H₃PO₄-induced splitting of Zr(OH)₃-OZr(OH)₃ (ZrO₂ model cluster) at its Zr–O bond under aqueous conditions (4 added explicit waters, c(etchant) = 1 mol/L, via initial addition of the new group to the metal) was studied in PBE0-D3(BJ)/SMD//B3LYP-D4 (remark: this method missed its lab check; a lower path may exist; the metal has fewer neighbors than in many solids, so may react far more easily than its film; the metal may hold too few waters; ωB97M-V's barriers on metals are below measured ones; forms with a further bridge, which can be much lower, were left out), where its Gibbs energy of activation at 25 °C taken as the largest increase from the reactants or any preceding minimum on or off the reaction path equals 57.8 kJ mol⁻¹ and its common logarithm of the transition-state theory (TST) rate per bond per second in 1 molar etchant at 25 °C equals 2.7.

A complex of a substitutional germanium impurity at the gallium site and a gallium vacancy in wurtzite GaN (μ_tot(q = 0) = 2 μB, μ_tot(q = -1) = 1 μB) was studied in r²SCAN + one-dimensional multiphonon theory with HSE06 coupling (remark: other routes probably dominate; such values missed their lab check badly, and real capture can be far faster), where its direct multiphonon hole capture cross-section at 300 K, charge state -1 equals 1.6e-16 cm².

N on Si's site with added H near the interface of SiO2 on Si0.75Ge0.25(001) strained to Si (2.4 Å into the Si0.75Ge0.25 from interface 1) was studied in hybrid DFT (HSE06) (remark: one site in one model), where its total spin moment in charge state -1 equals 1 μ_B and its Hirshfeld spin on the main spin-bearing atom, Si, q = -1 equals 0.28 μ_B.

An In atom (bonded to 5 O; to 4 O without the defect; 3.03 Å from the defect) at an O vacancy (charge +2; the missing O was bonded to 2 In and 2 Zn; nearest metals Zn at 2.1 Å, In at 2.3 Å, Zn at 2.5 Å, In at 3.0 Å and In at 3.6 Å) in amorphous indium zinc oxide with an atomic In:Zn ratio of 1:1 was studied in DFT (r2SCAN) (remark: such values missed their lab check, which had only other elements; a learned potential made the glass; includes a lasting rearrangement of the glass), where its ¹¹⁵In quadrupole coupling C_Q (eQV_zz/h) equals -336 MHz and its quadrupolar asymmetry parameter ηQ equals 0.72.

Within r²SCAN on HSE06 geometries, a substitutional zinc impurity at the lanthanum site in A-La₂O₃ (charge 0, spin 1/2, about Cs symmetry, nucleus: Zn with 4 O at 2.00 to 2.11 Å, part of the defect, 3.33 Å from the atom with the most spin) (remark: a lower, rearranged state exists; the isotropic part lacks core polarization) is found to have an isotropic hyperfine coupling constant of ⁶⁷Zn of -2.16 MHz and a ⁶⁷Zn dipolar hyperfine coupling T (A∥ = a_iso + 2T) of 0.10 MHz.

Within PBEsol on HSE06 geometries, a complex of a substitutional silver impurity at the zinc site and a substitutional sodium impurity at the zinc site in B4 ZnO (charge 0, spin 1, about Cs symmetry, nucleus: Zn with 4 O at 1.95 to 2.01 Å, 3.25 Å from the atom with the most spin, mean of 2 alike) (remark: the isotropic part lacks core polarization) is found to have an isotropic hyperfine coupling constant of ⁶⁷Zn of -4.10 MHz and a ⁶⁷Zn dipolar hyperfine coupling T (A∥ = a_iso + 2T) of -0.80 MHz.

F on C's site next to a vacancy of C in 4H-SiC (P63mc) (on the hexagonal site of C and the quasi-cubic site of C, net spin 0 μB at charge +1 and 1 μB at charge 0, in a metastable form at charge 0) was studied in hybrid DFT (HSE06) (remark: it has rearranged away from the named sites), where its configuration-coordinate difference ΔQ between the q = +1 and q = 0 equilibrium geometries equals 1.32 amu^½ Å and its maximum displacement of any atom between the q = +1 and q = 0 geometries equals 0.13 Å.

Within r²SCAN with half a core hole, an O atom (of a hydroxyl; neighbours In at 2.19 Å (which has 5 O), In at 2.19 Å (6 O), In at 2.25 Å (5 O); H at 0.969 Å; 0.97 Å from the defect) at interstitial H (charge +1; as a hydroxyl; nearest metals In at 2.5 Å, In at 2.6 Å, In at 2.7 Å, Ga at 2.7 Å and Zn at 3.0 Å) in a-InGaZnO (In:Ga:Zn = 5:1:6) (remark: such values missed their lab check; a learned potential made the glass) is found to have a chemical shift of the O K absorption edge onset vs. the same atom with the defect absent of 2.61 eV and an O K-edge XAS centroid shift vs. the same atom in the defect-free structure of 1.38 eV.

A complex of a substitutional aluminum impurity at the yttrium site and a substitutional hafnium impurity at the yttrium site in bixbyite Y₂O₃ (charge 0, C1 symmetry, local vibrational mode: the highest of 2 found about its light atoms, mainly a stretch of O-Al) was studied in PBEsol at r²SCAN's lattice (remark: its lab check passed, but had no case like this), where its harmonic vibrational wavenumber equals 656 cm^-1.

Within DFT (r2SCAN), ZnO (P63mc) with Hf on 6.25% of the Zn sites (2.6×10²¹ cm⁻³) (periodic array of neutral dopants, at the undoped r2SCAN lattice, site symmetry 3m, no spin-orbit coupling) (remark: the same calculation in HSE06 missed its lab check; another form is close in energy, and other methods may prefer it) is found to have a calculated doped-minus-undoped band gap difference using the host-like band edges of -0.163 eV.

gaseous SiH3(NMe2) (name: (dimethylamino)silane) was studied in binary-encounter-Bethe (BEB) theory on G0W0 levels//ωB97X-D3(BJ) (remark: not checked against measurements), where its peak position of the electron-impact ionization cross section equals 70 eV.

A C atom (in C4H10AlO; bonded to H, O and 2 C) of the adsorbed product of the step O-H* + AlMe2(OiPr) → O-AlMe(OiPr)* + CH4 on hydroxylated β-Ga2O3(010), with 5.8 terminal OH and 5.8 bridging OH per nm² (coverage 0.73 per nm²) was studied in HSE06 ΔSCF on r²SCAN+rVV10 geometries (remark: not checked against measurements; the product may have lower forms), where its C 1s XPS chemical shift vs. C bonded to H, O and 2 C in gaseous dimethylaluminium isopropoxide equals -0.47 eV.